Calculated properties

Si on C's site next to Si on C's site in 4H-SiC (space group P63mc) (4H polytype, charge 0, on the C site with 4 Si at 1.89 Å and the C site with 4 Si at 1.88 to 1.90 Å) was studied in r²SCAN (remark: such values missed their lab check; the frozen core may make Si's shifts 10 to 20% too large), where its initial-state ΔBE(Si 2p) vs. defect-free crystal (single atom at r = 3.5 Å from defect center) equals -0.54 eV.
Within r²SCAN, an ordered alloy with Ga on 1 of 16 Mo sites in Mo (space group Im-3m) (neutral Mo15Ga cell of symmetry Pm-3m, in tension along [100], other stresses relaxed) is found to have an elastic strain energy per atom under a tensile strain of 1% of 1.7 meV atom⁻¹, an elastic strain energy per atom under a tensile strain of 2.5% of 10.0 meV atom⁻¹, an elastic strain energy per atom under a tensile strain of 5% of 37.7 meV atom⁻¹, an elastic strain energy per atom under a tensile strain of 7.5% of 79.3 meV atom⁻¹, an elastic strain energy per atom under a tensile strain of 10% of 131.1 meV atom⁻¹ and an elastic strain energy per atom under a tensile strain of 12.5% of 188.5 meV atom⁻¹.
Within RPBE + harmonic transition-state theory on rescaled r²SCAN geometries and vibrations, S migration by the interstitial mechanism in AuAl2 (space group Fm-3m) (at rest S takes a site of Au and pushes that atom out) (remark: not checked against measurements; the lowest interstitial has a host atom off its site, which may take a high barrier to reach; in the undisturbed crystal it would dissolve less, bind to vacancies more strongly and perhaps move faster; most of the impurity would be trapped at vacancies, so a measured diffusivity would be lower) is found to have a base-10 logarithm of the diffusivity D (m²/s) at 100 °C of -13.7, a base-10 logarithm of the diffusivity D (m²/s) at 400 °C of -10.2, a base-10 logarithm of the diffusivity D (m²/s) at 800 °C of -8.6, an apparent activation energy of the diffusion coefficient at 400 °C of 0.58 eV and a base-10 logarithm of the Arrhenius prefactor for diffusion in m²/s at 400 °C of -5.8.
Pt on Si's site next to Se on Si's site in diamond cubic Si (space group Fd-3m) (in its lowest form at each charge) was studied in r²SCAN, where its trace of the relaxation volume tensor for q = +1, EF at the VBM equals 2.9 Å3, its charge-state +1 relaxation volume, Fermi level pinned to the conduction band edge equals 0.1 Å3, its lowest (most negative or least positive) strain derivative of the formation energy among defect orientations, (001) biaxial tension, charge state +1, Fermi level at the valence band maximum equals -70 meV/%, its upper bound over defect orientations of the formation energy change per unit tensile biaxial strain in the (001) plane, charge +1, Fermi level at VBM equals 1 meV/%, its rate of change of the formation energy with uniaxial-stress tensile strain along [110], q = +1, Fermi energy at the valence band edge, lowest value over orientations equals -58 meV/% and its maximum strain derivative of the defect formation energy over orientations, uniaxial tension along [110], charge state +1, Fermi level at the VBM equals 59 meV/%.
gaseous IrCl3(OH) (name: trichloro(hydroxo)iridium) was studied in binary-encounter-Bethe (BEB) theory on G0W0 levels//ωB97X-D3(BJ) (remark: not checked against measurements), where its total electron ionization cross section at 100 eV equals 17.3 Å², its total electron ionization cross section at 200 eV equals 13.8 Å², its total electron ionization cross section at 500 eV equals 8.11 Å² and its total electron ionization cross section at 1000 eV equals 4.92 Å².
A C atom (in C8H17FeN2; bonded to 3 H and C; C-C 1.50 Å) of the adsorbed product of the step O-H* + Fe(iPr-amd)2 → O-Fe(iPr-amd)* + HiPr-amd (iPr-amd = N,N'-diisopropylacetamidinato) on SiO2(101) (α-cristobalite, single SiOH: 4.9 nm⁻²) (surface concentration Γ = 0.61 nm⁻²) was studied in r²SCAN+rVV10 (remark: the product may have lower forms), where its bonded C–H distance equals 1.09 Å and its perpendicular height above the outermost heavy atom of the adsorbate-free substrate equals 3.9 Å.
Within r²SCAN+rVV10, MoO2Cl2 on Ge(111) whose top Ge atoms each carry one H (associative (non-dissociative) adsorption at 0.80 nm⁻²) is found to have a sum of the net atomic Bader charges over the adsorbate of -0.05 e and an adsorption-induced vacuum level shift of 0.25 eV.
Within ωB97M-V/C-PCM//B3LYP-D4, the aqueous-phase attack of the HF2⁻ ion that cleaves the Si–N bond of Si(NH2)3-NH2 (a cluster representing silicon nitride) (with 6 extra explicit water molecules and 1 M etchant, via an associative route) (remark: this method missed its lab check; the change with temperature is unreliable; ωB97M-V's Si-N barriers are far below those from measured etch rates) is found to have a log10 of the pseudo-first-order Eyring rate constant per bond in s⁻¹ at 80 °C and 1 mol/L etchant of 5.4.
Within PBEsol on HSE06 geometries, C on O's site next to Ti on Ga's site in β-Ga2O3 (space group C2/m) (charge 0, spin 1/2, on the Ga site with 6 O at a mean 2.00 Å and the O site with 3 Ga at a mean 1.87 Å, about Cs symmetry, nucleus: O with 3 Ga at 1.84 to 1.95 Å, 2.68 Å from the atom with the most spin) (remark: this charge is never the stable one) is found to have an isotropic hyperfine parameter a for ¹⁷O of -23.9 MHz, an anisotropic ¹⁷O hyperfine coupling constant b (A∥ = a + 2b) of -9.15 MHz, an e²qQ/h for ¹⁷O of 5.66 MHz and a Voronoi spin population of the atom of 0.060 electrons.
Within r²SCAN+rVV10, the ligand transfer F* + AlCl(CH3)2 → Cl* + AlF(CH3)2, which hands Cl to a top In atom (originally bonded to 3 O and 3 F) on fluorinated (111) facet of bixbyite In2O3 carrying 3.4 F per square nanometre (simulation cell with a 1.78 nm² cross-section parallel to the surface) (remark: the saddle may be that of another motion) is found to have a Cl-In separation at the saddle point (bond formed in the reaction) of 2.59 Å, an Al-F separation at the saddle point (bond formed in the reaction) of 1.70 Å, an interatomic Al-Cl distance in the activated complex (bond cleaved by the reaction) of 3.14 Å, a F–In separation at the saddle point (shortest of 3 bonds broken in the reaction) of 2.31 Å, a length of the longest of 3 scissile F-In bonds in the transition-state geometry of 4.80 Å and a minimum possible magnitude of the TS imaginary frequency of 54 cm^-1.
Arsenic at an interstitial site in wurtzite GaN (space group P6_3mc) (+3 charge state, 1 × 10²⁰ defects per cm³, excluding scattering by free carriers, isotropic average) was studied in HSE06 (partly with r²SCAN force constants) + T-matrix and Boltzmann transport (remark: the same calculation in r2SCAN missed its lab check on dopants that give free carriers; the defect's scattering is probably a little low), where its lattice thermal conductivity κL at 200 K equals 125 W/(m K), its lattice thermal conductivity κL at 400 K equals 66.8 W/(m K) and its lattice thermal conductivity κL at 600 K equals 48.9 W/(m K).
the reaction Hf(N(CH3)2)3Cp(NH)* → Hf(N(CH3)2)2Cp(NH)* + N(CH3)2* on Hf/N-terminated HfN(100) was studied in RPBE//rev-vdW-DF2 (remark: this method puts whole depositions too far uphill), where its ΔE_rxn (species adsorbed separately) equals -0.87 eV.